Computed values

Crystal  Space group  System  Method  Defect formation enthalpy ΔH$_f$ [eV]
PtZn$_3$  No. 12  neutral missing Zn atom (site 2 of 3), 32-atom cell, Pt-rich growth conditions  PBEsol  0.4